Computed values

[DFT (LDA)] Tl4ZrS4 [C2/m], Zn substituting for Tl (4-fold site), 1 in 12 (remark: doubtful: the k-mesh, or the interpolation on it, may be too coarse): net spin magnetic moment per cell = 0.463 μ_B, largest on-site spin moment = 0.094 μ_B
[hybrid DFT (HSE06)] Ni2AuSn2 [P3m1], (11-20) surface, 6.4 Å film (remark: doubtful): density of states within about 0.2 eV of the Fermi energy = 0.422 states/eV per atom